Calculated properties

[r2SCAN, against HSE06's band edges] Ag2MgGeO4 (space group I-4, no. 82), Cu interstitial: deepest defect level measured from the nearest band edge = 0.61 eV
[r2SCAN+rVV10, against HSE06's band edges] NaNd5Se8 (space group I-4, no. 82), As-for-Se substitution (remark: 4f levels left out): deepest defect level measured from the nearest band edge = 0.93 eV, depth of the donor charge transition level from the CBM = 1.40 eV, acceptor transition level of the dopant relative to the valence-band maximum = 0.93 eV
[r2SCAN, against HSE06's band edges] YAM (space group P21/c, no. 14), Ca-for-Y substitution: deepest defect level measured from the nearest band edge = 1.34 eV, acceptor transition level of the dopant relative to the valence-band maximum = 1.34 eV
[r2SCAN, against HSE06's band edges] SrTe3O8 (space group P42/m, no. 84), Rb-for-Sr substitution: deepest defect level measured from the nearest band edge = 0.46 eV, acceptor charge transition level referenced to the VBM = 0.46 eV
[r2SCAN+rVV10, against HSE06's band edges] Ag2CdGeTe3Se (space group Cm), interstitial H: deepest defect level measured from the nearest band edge = 0.06 eV, depth of the donor charge transition level from the CBM = 0.06 eV, acceptor charge transition level referenced to the VBM = 0.57 eV, formation energy of H_i⁺ at the VBM = 1.17 eV
[r2SCAN, against HSE06's band edges] ZrMoO5 (space group C2/c, no. 15), Mg interstitial: deepest defect level measured from the nearest band edge = 1.07 eV
[r2SCAN, against HSE06's band edges] yttrium heptatantalate (space group P-6c2, no. 188), B interstitial: deepest defect level measured from the nearest band edge = 1.09 eV
[r2SCAN+rVV10, against HSE06's band edges] Sn3WO6 (space group C2/c, no. 15), H interstitial: deepest defect level measured from the nearest band edge = 0.80 eV, depth of the donor charge transition level from the CBM = 0.80 eV, formation energy of H_i⁺ at the VBM = -0.33 eV
[r2SCAN, against HSE06's band edges] zinc silicate (space group I-42d, no. 122), Ag interstitial: deepest defect level measured from the nearest band edge = 1.23 eV
[r2SCAN, against HSE06's band edges] AgZn3GaS5 (space group P1, no. 1), P-for-S substitution: deepest defect level measured from the nearest band edge = 0.60 eV, acceptor transition level of the dopant relative to the valence-band maximum = 0.60 eV
[r2SCAN+rVV10, against HSE06's band edges] Cd2SnSiAs4 (space group I-4, no. 82), Mn-for-Sn substitution: deepest defect level measured from the nearest band edge = 0.25 eV
[r2SCAN+rVV10, against HSE06's band edges] Te2SeO7 (space group Pmn21, no. 31), Sb-for-Te substitution: deepest defect level measured from the nearest band edge = 1.79 eV, depth of the donor charge transition level from the CBM = 2.76 eV, acceptor charge transition level referenced to the VBM = 1.79 eV, classical energy barrier to non-radiative capture at the defect = 0.79 eV, acceptor PL peak energy = 1.88 eV